Simulation summary

optB86b-vdW run on ordered In0.5Ga0.5S0.5Se0.5 in #160, ultrathin sheet, 1 layer (remark: doubtful) finished: ionization potential (IP) = 6.1 eV
revPBE run on VSnH in P-6m2, (11-20) surface, 8.1 Å film (remark: doubtful: it includes the strain energy of another functional's geometry) finished: surface energy = 1.1 J/m²
PBE run on (110)-oriented β′-CuZn surface, 4.2 Å film finished: mean density of states in a window of roughly ±0.2 eV centred on EF = 0.508 states/eV per atom
r²SCAN+D3(BJ) run on HfTiS2Se2 in P2/m, sheet, 1 layer finished: energy of cleavage = 0.4 J/m²